DFT results

r²SCAN+rVV10 predicts that WTi₂O₇ in P2₁/m has an E_form of -2.9 eV per atom.

r²SCAN gives Mg₃SbN in P6₃/mmc an E_form of -0.6 eV per atom.